Calculated properties

crystal  case  method  remark  activation energy, greatest rise from a minimum to a saddle point [eV]  energy of the activated complex with the isolated reactants taken as zero [eV]  reverse activation barrier, highest minimum-to-saddle-point rise [eV]  effective activation barrier E_eff (maximum height of any state above any preceding state, desorption included) [eV]
amorphous SiO2 surface with 4.1 OH groups per square nanometer  reaction O-H* + SiMe4 → O-SiMe3* + CH4 (first ligand exchange), simulation box cross-sectional area: 1.45 nm2  HSE06-D3(BJ)//r2SCAN+rVV10 with a CCSD(T) cluster correction  r2SCAN+rVV10 missed its lab check on barriers; one patch of a glass that a learned potential made; the reference surface relaxed to a lower form  1.79  1.10  2.96  1.79